{"compound": "gaseous SnF2I⁻", "system": "singlet, anion of: difluoroiodotin", "method": "ωB97X-D3(BJ)", "r(Sn-F) (center to ligand) [Å]": 1.990, "tin–iodine distance [Å]": 2.832, "F–Sn–F angle [deg]": 94, "F–Sn–I interatomic angle [deg]": 96}
{"compound": "gaseous SnFI⁻", "system": "doublet, anion of: fluoroiodotin", "method": "ωB97X-D3(BJ)", "tin–fluorine distance [Å]": 2.014, "tin–iodine distance [Å]": 2.828, "F–Sn–I interatomic angle [deg]": 96}